According to r2SCAN on r2SCAN+rVV10 geometries, a free-standing (111) film of 6 cation layers cut from polar orthorhombic (Pca21) HfO2 (polar axis c, with 1 × (OH⁻ added on the positive face and H⁺ added on the negative face), doped with 2 Y for Hf and 1 O vacancy per 45 Å² cell, dopants in the outermost cation layer at the polarization's negative face) (remark: the same calculation in r2SCAN+rVV10 missed its lab check; includes a lasting rearrangement of the host) has an Y segregation energy relative to the slab centre (negative if favourable) of -0.834 eV per Y.

According to PBEsol on r2SCAN+rVV10 geometries, an M-phase (P21/c) Hf0.5Zr0.5O2 (111) film with 6 layers of metal ions and vacuum on both sides (Hf and Zr in alternate planes, bare, 2 Y on Hf sites and 1 O vacancy per 49 Å² cell, dopants in the second cation layer) (remark: the same calculation in r2SCAN+rVV10 missed its lab check) has an Y segregation energy relative to the slab centre (negative if favourable) of -0.555 eV per Y.

At the r2SCAN+rVV10 level, a free-standing (101)-oriented anatase TiO2 film (I41/amd, 6 cation layers thick) (2 × 1 lateral supercell, no passivation, Y_Ti ×2 and V_O ×1 per 39 Å² cell, dopants in the outermost cation plane) (remark: this method missed its lab check) shows an Y segregation energy relative to the slab centre (negative if favourable) of -0.401 eV per Y.